DFT results

With DFT (PBEsol), we obtain for trigonal Ag3RbTeSe (P3m1, #156) an E_form of -0.32 eV per atom. With PET-OMat-S (machine-learned potential), we obtain for tetragonal KNaSe (P4/nmm, #129) (remark: without LO-TO splitting) a top zone-centre optical mode of 198 cm⁻¹. Calculations on rhombohedral InCa2NaBr6 (R3, #146) with hybrid DFT (HSE06) yield an atomic volume of 34.0 Å3/atom. Calculations on monoclinic SbS2 (C2/m, #12) (biaxially strained by -0.5% in the (001) plane) with DFT (LDA) yield a computed band-gap energy of 0.30 eV. With SevenNet-l3i5+D3(BJ) (machine-learned potential), we obtain for rhombohedral Sb2Se2Te (R3m, #160) (-2.4% axial strain in the [1-100] direction) an E_strained − E_unstrained of 1.821 meV per atom and a σ (uniaxial, tension positive) of -0.859 GPa. With MACE-MPA-0 (machine-learned potential), we obtain for Zr3NiO (Cmcm) (+2% biaxial strain in the (001) plane) (remark: without LO-TO splitting) a top zone-centre optical mode of 334 cm⁻¹. Calculations on rhombohedral PbGe4SSe4 (R3m, #160) with DFT (PBEsol) (remark: doubtful: the gap is so narrow that the bands may be inverted) yield an effective mass of electrons of 0.12 m₀. With GW (G0W0@HSE06), we obtain for B2 barium telluride a computed band-gap energy of 1.94 eV.